Simulation summary

| Formula | Symmetry | System | Functional | Remark | Result | measured |
|---|---|---|---|---|---|---|
| orthorhombic IrAsS3 | Pnma, orthorhombic | - | DFT (r2SCAN) | - | mass per unit volume 5.38 g/cm³; energy relative to the most stable decomposition products 5 meV per atom; crystal binding energy relative to isolated atoms 4.19 eV per atom | - |
| tetragonal Sr3O2 | I4/mmm, tetragonal | - | DFT (r2SCAN) | - | mass per unit volume 4.40 g/cm³; energy relative to the most stable decomposition products 160 meV per atom; crystal binding energy relative to isolated atoms 4.43 eV per atom; total density of states (TDOS) at E_F 0.06 per eV per atom | - |
| monoclinic MnCrF7 | P21/c, monoclinic | - | r²SCAN+U+rVV10 | - | atomic volume 11.3 Å³ per atom | - |
| GeSe2 | P42/nmc | - | r²SCAN+rVV10 | - | mass per unit volume 4.99 g/cm³; crystal binding energy relative to isolated atoms 3.43 eV per atom | GeSe2 (amorphous): density 4.16 g/cm³ (293 K); GeSe2 (phase not stated): cohesive energy 3.14 eV per atom (heats of formation) |
| tetragonal Sr2Fe3O6Te | I4/mmm, tetragonal | - | DFT (r2SCAN) | - | calculated band gap 1.51 eV | - |
| monoclinic tantalum dinitride (TaN2) | C2/m, monoclinic | - | DFT (r2SCAN) | - | calculated smallest direct gap 0.48 eV | - |
| cubic TaFe2(211) surface | Fd-3m, cubic | - | DFT (r2SCAN) | - | surface energy γ 2.97 J m-2 | - |
| orthorhombic ZrCoNi2P | Pmm2, orthorhombic | without spin polarization | r²SCAN+rVV10 | - | E_form -0.61 eV per atom | - |
| MgGeO2(OH)2 | P21 | - | HSE06+D3 | - | atomic volume 7.7 Å³ per atom | - |
| triclinic NiAuO2(NO3) | P-1, triclinic | - | r²SCAN+rVV10 | - | calculated band gap 1.00 eV | - |
| tetragonal CaFe4C3 | P4/mmm, tetragonal | - | DFT (r2SCAN) | - | K_0 128 GPa | - |
| orthorhombic aluminium phosphate (AlPO4) | Imma, orthorhombic | (101) face | DFT (r2SCAN) | - | valence band maximum below the vacuum level 7.47 eV | - |
| Al2IrO6 | P-31m | - | DFT (r2SCAN) | - | mass per unit volume 6.85 g/cm³; energy relative to the most stable decomposition products 93 meV per atom; crystal binding energy relative to isolated atoms 5.56 eV per atom | - |
| monoclinic V3CoNi2Si3(11-1) surface | P21/c, monoclinic | - | DFT (r2SCAN) | - | surface energy γ 2.53 J m-2 | - |
| tetragonal Y2NiBC2 | P4/nmm, tetragonal | - | DFT (r2SCAN) | - | mass per unit volume 5.53 g/cm³; energy relative to the most stable decomposition products 137 meV per atom; crystal binding energy relative to isolated atoms 6.16 eV per atom; total density of states (TDOS) at E_F 0.50 per eV per atom | - |
| monoclinic Pd2SnRuTe6 | P21/m, monoclinic | - | r²SCAN+rVV10 | - | E_form -0.35 eV per atom | - |
| rhombohedral Mn3Co2(0001) surface | R-3m, rhombohedral | - | DFT (r2SCAN) | - | WF 3.85 eV | - |
| monoclinic MnAlZrO5 | Cc, monoclinic | - | r²SCAN+U | - | E_form -2.97 eV per atom | - |
| triclinic Co2Ni13 | P-1, triclinic | - | DFT (r2SCAN) | - | mass per unit volume 9.26 g/cm³; energy relative to the most stable decomposition products 8 meV per atom; crystal binding energy relative to isolated atoms 4.66 eV per atom; total density of states (TDOS) at E_F 1.03 per eV per atom | - |
| Nb2MoZn6 | P63/mmc | - | DFT (r2SCAN) | - | mass per unit volume 8.66 g/cm³; energy relative to the most stable decomposition products -6 meV per atom; crystal binding energy relative to isolated atoms 3.23 eV per atom; total density of states (TDOS) at E_F 0.38 per eV per atom | - |
| rhombohedral Ba3Sr13Al8Ru8O48 | R3m, rhombohedral | - | DFT (r2SCAN) | - | atomic volume 11.6 Å³ per atom | - |
| monoclinic BaTi2O4 | P21/m, monoclinic | - | r²SCAN+U | - | mass per unit volume 4.86 g/cm³; energy relative to the most stable decomposition products 25 meV per atom | - |
| MnSc2HfSe6 | I41/amd | - | r²SCAN+rVV10 | - | E_form -1.60 eV per atom | - |
| SnSb2Te4 | R-3m | - | r²SCAN+rVV10 | without spin-orbit coupling | calculated band gap 0.34 eV | - |